First-principles data

With PBE0-D4//rev-vdW-DF2, we obtain for solid Os(C7H10)(C6H6) (C7H10 has SMILES CC1=CCCC=C1) (molecular crystal, space group P212121, 4 formula units per primitive cell, hypothetical packing copied from the Ru analogue) (remark: the same calculation in rev-vdW-DF2 missed its lab check on differences between like compounds) a sublimation enthalpy at 298 K of 87.4 kJ/mol.
Calculations on solid Cu(C14H28N3OS)2 (C14H28N3OS has SMILES CC(C)N(C(=O)N=C([S-])N(C(C)C)C(C)C)C(C)C) (molecular crystal, space group P-1, 1 formula unit per primitive cell) with r²SCAN-D4//rev-vdW-DF2 (remark: the same calculation in rev-vdW-DF2 missed its lab check on differences between like compounds) yield a sublimation enthalpy at 298 K of 183.6 kJ/mol.
With rev-vdW-DF2, we obtain for solid Ga(CH2SiMe3)3 (CH2SiMe3 has SMILES C[Si](C)(C)[CH2-]) (molecular crystal, space group P-1, 2 formula units per primitive cell, hypothetical packing copied from the In analogue) (remark: this method missed its lab check on differences between like compounds; this functional's sublimation energies depend on the pseudopotentials) a sublimation enthalpy at 298 K of 104.1 kJ/mol.
Calculations on solid Ga(C5H7O3)3 (C5H7O3 has SMILES COC(=O)C=C(C)[O-]) (molecular crystal, space group P-1, 2 formula units per primitive cell, hypothetical packing copied from the Al analogue) with PBE0-D4//rev-vdW-DF2 (remark: the same calculation in rev-vdW-DF2 missed its lab check on differences between like compounds) yield a sublimation enthalpy at 298 K of 128.1 kJ/mol.